Computed values

Sc3Co [P6_3/mmc, hexagonal] by DFT-PBEsol -> formation energy -0.01 eV per atom